Compound & Case & Functional & Remark & Frozen-atom removal energy (to take neutral SiCl far away with every atom frozen) [eV] \\
\hline
initially clean Si(100)-p(2×2) (asymmetric dimers) with 6.8 Cl/nm² added & recoil ejection of SiCl from the surface, surface-normal impulse toward the vacuum on all of SiCl, linked to the slab by 3 Si–Si bonds, its Si located 1.94 Å below the uppermost atom, 1.18 nm² cell at 0 K & r2SCAN meta-GGA & this method missed its lab check on differences between elements' cohesive energies & 6.24 \\